compound, symmetry, case, theory, remark, result
tetragonal YFe₂GeP, #107, -, SevenNet-0 (machine-learned potential), -, lowest zone-centre optic mode frequency (negative when imaginary) 113.0 1/cm
trigonal Rb₂KAt₃(112̄0) surface, #164, 10.4 Å film, DFT (PBEsol), -, specific surface energy 0.2 J/m^2
monoclinic ordered In₀.₅Al₀.₅I₂, #11, "neutral Inᵢ defect, 24-atom cell, from the pure elements", hybrid DFT (HSE06), doubtful: it includes the strain energy of another functional's geometry, defect formation energy 1.8 eV
WTi3Mo2C6, C2/m, "(110) surface, 8.6 Å film", DFT (PBEsol), -, specific surface energy 2.5 J/m^2
tetragonal Ta₄CoP, #124, "Te_P defect, 1 in 4", r²SCAN+rVV10, -, average DOS within approximately ±0.4 eV of the Fermi level 0.619 states/eV per atom
tetragonal Ni₈In, #139, -, PET-OMat-S (machine-learned potential), -, formation energy from the elements 0.0 eV per atom
hexagonal Zr₅Al₃N, #193, "S_N defect, 1 in 4", DFT (LDA), doubtful: it includes the strain energy of another functional's geometry, energy of substitution 1.0 eV
orthorhombic InAlAsSb(100) surface, #59, 7.5 Å film, DFT (PBEsol), -, average nearest-neighbor distance ⟨d_NN⟩ 2.693 Å; film thickness t from the outermost nuclear positions 5.796 Å; separation of the closest pair of atoms 2.553 Å
tetragonal VRu₂Si, #123, "Ti_V defect, 1 in 8", DFT (r2SCAN), -, largest atomic spin magnetic moment 1.182 μB
triclinic SiO₂, #1, "neutral Cᵢ defect, 24-atom cell, O-rich", SevenNet-0 (machine-learned potential), -, defect formation energy 3.6 eV
Ti2RhC, R-3m, -, DFT (PBEsol), -, atomic volume 12 Å³ per atom
HfNbSn₂S₈, -, "neutral V_S defect (site 5 of 8) in a sheet, 36-atom cell", DFT (r2SCAN), -, height difference Δz between the highest and lowest atoms 3.284 Å; mean outward displacement of first-shell atoms from the defect site 0.366 Å; largest host-atom relaxation distance 0.408 Å
Ta8Ir, I4/mmm, -, hybrid DFT (HSE06), doubtful: it includes the strain energy of another functional's geometry, formation energy from the elements -0.2 eV per atom
rhombohedral AgCu₈(101̄1) surface, #148, 7.6 Å film, EAM (force field), -, specific surface energy 1.5 J/m^2
monoclinic HfO₂(100) surface, #12, 7.7 Å film, WC, doubtful: it includes the strain energy of another functional's geometry, specific surface energy 1.1 J/m^2
MgGa2Se3Te, C2, -, DFT (PBEsol), -, formation energy from the elements -0.7 eV per atom
In4AsPSb2, I-4, -, GAM, -, atomic volume 33 Å³ per atom
rhombohedral LiLa₂FeO₆, #148, "Mo_Fe defect, 1 in 4", hybrid DFT (HSE06), not the ground state, calculated E_gap (HOMO-LUMO) 1.464 eV; total spin magnetic moment of the cell 8 μB; largest atomic spin magnetic moment 2.828 μB
triclinic HfVPd₃Te₁₀, #1, "neutral Vac_Te defect (site 7 of 10), 30-atom cell", DFT (LDA), -, average DOS within approximately ±0.4 eV of the Fermi level 0.496 states/eV per atom; spin polarisation in the vicinity of the Fermi level 14.84 %; total spin magnetic moment of the cell 2.403 μB; largest atomic spin magnetic moment 1.432 μB
tetragonal Ti₂RuZn, #123, "neutral Ti_Ru defect, 32-atom cell", hybrid DFT (HSE06), -, average DOS within approximately ±0.4 eV of the Fermi level 0.478 states/eV per atom
cubic MgTaRu₂(110) surface, #225, 8.8 Å film, HLE17, -, average DOS within approximately ±0.2 eV of the Fermi level 0.684 states/eV per atom
cubic Y₆LuGaO, #216, -, MS1, -, formation energy from the elements -0.7 eV per atom
trigonal W₂SSeTe₂, #156, -, rev-vdW-DF2, -, calculated widest band gap in the vicinity of the Fermi level 0.445 eV; calculated E_gap (HOMO-LUMO) 0.445 eV
triclinic W₂MoS₆, #1, "As_S defect (site 5 of 6), 1 in 24", GFN1-xTB (tight binding), -, calculated widest band gap in the vicinity of the Fermi level 1.408 eV; calculated E_gap (HOMO-LUMO) 0.000 eV